[r²SCAN] BaRh₂In₅, (010) film, ≈8-Å-thick layer, indices in the ordered crystal's lattice basis: work function = 3.6 eV
[HSE06] Ca₂Cu₃Ga(101̄0) surface [P6₃/mmc, No. 194], 9.2 Å thick layer: work function = 2.4 eV
[N12] SnAsSe3 [R3m], sheet, 1 layer: work function = 4.8 eV
[vdW-DF-cx] Mo₂C(101̄0) surface [P3̄1m, No. 162], 18.0 Å thick layer: work function = 4.2 eV; vs measured: Mo2C (phase not stated): work function = 4.74 eV
[PBEsol] FeBi2 [I4/mcm], (101) surface, 4.4 Å film: work function = 3.9 eV
[r²SCAN] Fe5Pt2Pd2Ni [P4mm], (110) surface, 7.5 Å film: work function = 4.7 eV
[vdW-DF2] RhPd₈(110) surface [I4/mmm, No. 139], 11.6 Å thick layer: work function = 5.5 eV
[PBEsol+SOC] VS [P-6m2], (11-20) surface, 6.2 Å film: work function = 4.0 eV
[HSE06] Mg₃RhAg₂, (101) film, ~9 Å thick, indexed on the ordered crystal's axes, outermost Ag replaced by Au: work function = 4.0 eV
[HSE06] V4C3 [R-3m], (10-11) surface, 5.0 Å film: work function = 4.9 eV
[PBEsol+D4] rock-salt NpS(001) surface, 13.5 Å thick layer: work function = 2.9 eV
[HSE06] WIr3Co2, (110) film, about 8 Å thick (on the ordered crystal's own axes), with Cu for the outermost Co (remark: doubtful): work function = 4.8 eV
[r2SCAN+rVV10] IrNi₃CuAl₅(110) surface [P4mm, No. 99], 6.2 Å thick layer: work function = 4.9 eV
[r2SCAN+rVV10] CaNiIn₄(110) surface [Cmcm, No. 63], 4.2 Å thick layer: work function = 4.0 eV
[optB86b-vdW] HfAgZn, (100) film, ~8 Å thick, indexed on the ordered crystal's axes, outermost Ag replaced by Au: work function = 4.2 eV
[r2SCAN+SOC] YAlSi(110) surface [I4₁md, No. 109], 7.2 Å thick layer: work function = 3.9 eV
[BEEF-vdW] ordered W₀.₇₅Mo₀.₂₅(100) surface [P4/nmm, No. 129], 9.4 Å thick layer: work function = 4.3 eV
[r2SCAN+rVV10] Ti2WNi [P4/mmm], (110) surface, 8.8 Å film: work function = 4.5 eV
[LDA] CeCoGe₃(100) surface [I4mm, No. 107], 10.6 Å thick layer: work function = 4.3 eV
[PBEsol] CaNiCN [P4/nmm], (100) surface, 6.8 Å film: work function = 3.0 eV
[r²SCAN] L12 Fe₃Ge(311) surface, 6.5 Å thick layer: work function = 4.4 eV
[PBEsol] Pu₂TaRh₉(0001) surface [P3̄m1, No. 164], 20.4 Å thick layer: work function = 4.1 eV
[HSE06] TaNbWSi₆(100) surface [Fmm2, No. 42], 6.9 Å thick layer: work function = 4.1 eV
[r2SCAN+SOC] BaAg₂Al(101̄0) surface [P6₃/mmc, No. 194], 11.9 Å thick layer: work function = 2.8 eV